DFT results

Crystal	Space group	System	Functional	Remark	Result
the aqueous equilibrium [Ga(NH3)3(H2O)3]³⁺ + NH3 ⇌ [Ga(NH3)4(H2O)2]³⁺ + H2O	-	-	LC-ωPBE-D3(BJ)/SMD//B3LYP-D4 with no outer waters	the same calculation in ωB97M-V/SMD missed its lab check; the method's mean absolute error on like measurements is 8.8 log units	log10 of the binding constant at 25 °C 7.4
cubic indium(III) phosphide	F$\bar{4}$3m	In monovacancy, charge -1, spin 1, about C2v symmetry, nucleus: In with 4 P at 2.55 to 2.57 Å, 2.56 Å from the atom with the most spin, mean of 6 alike	HSE06	a lower, rearranged state exists; the ground state is unsure	net spin on the atom (in its Voronoi cell) 0.005 electrons; net s spin on the atom (in its PAW sphere) -0.004 electrons; net p spin on the atom (in its PAW sphere) -0.004 electrons; net d spin on the atom (in its PAW sphere) 0.009 electrons
a 4-atom Ni cluster on hydroxylated α-Al2O3(0001), with 15.3 bridging OH per nm²	-	lowest form found, unreacted with the surface	rev-vdW-DF2	the same calculation in r2SCAN+rVV10 missed its lab check; may include a change of the surface itself; a cluster changed between flat and heaped in this method; the flat form isn't level	binding energy per atom against isolated adatoms (positive if bound) 1.36 eV; energy to detach one atom as an isolated adatom 2.18 eV; energy per atom relative to the bulk metal 2.21 eV; energy to split into adsorbed clusters of 2 and 2 atoms 2.28 eV
F-terminated m-HfO$_{2}$($\bar{1}$11) (18.3 F nm⁻²)	-	ligand transfer F* + Sn(acac)2 → acac* + SnF(acac), which hands acac to a top Hf atom (originally bonded to 5 F and 3 O), A = 1.31 nm² per surface cell	HSE06-D3(BJ)//r2SCAN+rVV10	not checked against measurements; the starting site has a lower form; the surface is metastable, as it has a lower form	adsorption energy before reaction (negative if bound) -1.03 eV; reaction energy (from the separated reactants to the separated products) -0.81 eV; reaction energy (from the separated reactants to the adsorbed products, before desorption) -2.29 eV; desorption energy of the gaseous product 1.47 eV
the gas-phase reaction WF4 + H2 → WHF3 + HF	-	-	transition-state theory on r2SCAN-D4//PBE0-D3(BJ)	not checked against measurements; the saddle lies below the separated products; the products need a change of spin; oxidative addition wasn't searched	log10 of the rate per molecule in s⁻¹ under 100 Pa of the co-reactant (200 °C) -8.9; log10 of the rate per molecule in s⁻¹ under 100 Pa of the co-reactant (300 °C) -6.6; log10 of the rate per molecule in s⁻¹ under 100 Pa of the co-reactant (400 °C) -5.0
GeAsSe	Pnna	interstitial Fe	HSE06	this charge state isn't settled	distance from the Fe atom to its nearest neighbour, Se (charge +2) 2.49 Å; distance from the Fe atom to its nearest neighbour, Se (charge +1) 2.46 Å; distance from the Fe atom to its nearest neighbour, Ge (charge 0) 2.32 Å; distance from the Fe atom to its nearest neighbour, Ge (charge -3) 2.30 Å
the gas-phase dissociative ionization e⁻ + AlMe(NHMe) → Al(NHMe) + CH3⁺ + 2 e⁻	-	-	B2GP-PLYP-D3(BJ)//ωB97X-D3(BJ)	not checked against measurements	thermochemical threshold energy at 0 K 11.44 eV
gaseous FeH(CO)2	-	name: dicarbonylhydridoiron	B2GP-PLYP-D3(BJ)//ωB97X-D3(BJ)	not checked against measurements; a ground state's spin is unsure; spin-contaminated	vertical ionization energy 7.89 eV; vertical electron affinity 0.64 eV; adiabatic electron affinity 1.61 eV